{"formula": "Mg2Pb3SnS6", "sg": "P3m1", "xc": "HSE06", "remark": "doubtful", "computed band gap [eV]": 0.28}
{"formula": "HfRuGe", "sg": "P-6m2", "xc": "r2SCAN", "density of states within about 0.2 eV of the Fermi level [states/eV per atom]": 0.601, "mean Fermi velocity [10⁵ m/s]": 4.729, "shear modulus (Hill average) [GPa]": 52.93, "Young's modulus (Hill average) [GPa]": 145.1, "elastic constant C11 [GPa]": 305.3, "elastic constant C12 [GPa]": 237.6}